Computed values

MoPd₇ (Fmmm), Cu-for-Pd substitution (Cu_Pd) (next to 2 Mo and 10 Pd), 1 out of 28 by HSE06 hybrid DFT => DOS within ~0.4 eV of E_F 0.608 states/eV per atom
Sn₅Te₇ (P3̄m1), P-for-Te substitution (P_Te) (site 1 of 4), 1 out of 21 by r2SCAN+rVV10 => DOS within ~0.4 eV of E_F 0.427 states/eV per atom
C15 NbCo2 (Fd-3m), Si substituting for Co, 1 in 16 by DFT-LDA => DOS within ~0.4 eV of E_F 1.452 states/eV per atom
B₄GaP₅ (R3m) by v2-sregTM (remark: doubtful: the average over energy may be far from the value at the Fermi level itself, and can even change the other way) => DOS within ~0.4 eV of E_F 0.079 states/eV per atom
IrPtRaSe₆ (P312) by r2SCAN meta-GGA => DOS within ~0.4 eV of E_F 0.755 states/eV per atom
In₅NiRh₄ (P4/mmm) by SOGGA11 => DOS within ~0.4 eV of E_F 0.457 states/eV per atom
AgPd₉Sn₂ (P4/mmm), neutral Sn vacancy (V_Sn), periodic cell with 24 atoms by HSE12s => DOS within ~0.4 eV of E_F 0.606 states/eV per atom
Pt₁₃Rh₃ (Amm2), neutral Pt vacancy (V_Pt) (site 2 of 7), periodic cell with 32 atoms by r2SCAN-L => DOS within ~0.4 eV of E_F 1.573 states/eV per atom